DFT results

dissociation of adsorbed BH$_2$OC(CH$_3$)(CHC(CH$_3$)(O)) into adsorbed BHOC(CH$_3$)(CHC(CH$_3$)(O)) and an adsorbed H atom on the (111) surface of Cu by r²SCAN+rVV10//rev-vdW-DF2 (remark: the same calculation in rev-vdW-DF2 missed its lab check) → activation barrier from the adsorbed reactant 0.58 eV, energy of the transition state relative to the gas-phase reactant -0.04 eV
SiN(C(CH$_3$)(NCH$_3$))(CH$_3$)_ad → Me-amd_ad + Si_ad at the ruthenium (10$\bar{1}$1) surface, Me-amd: N,N'-dimethylacetamidinate by RPBE//rev-vdW-DF2 → activation barrier from the adsorbed reactant 0.42 eV